According to r²SCAN+D4, Si5H8Cl4 in I-4 has an E$_{latt}$ of 100.1 kJ/mol.

According to DD-r²SCANH with spin-orbit coupling, rhombohedral ThRaBr$_{6}$ in R$\bar{3}$ has an E$_{g}$^dir − E$_{g}$ (DD-r2SCANH) of 0.14 eV.

According to DFT-r2SCAN, Ta3GeC in Pnma has a formation enthalpy of -0.37 eV atom⁻¹.

According to DFT-r2SCAN, triclinic Tl$_{2}$SiTe$_{3}$ in P$\bar{1}$ has a ρ of 6.46 g/cc, an energy relative to competing phases of 7 meV atom⁻¹ and an atomisation energy per atom of 2.88 eV atom⁻¹.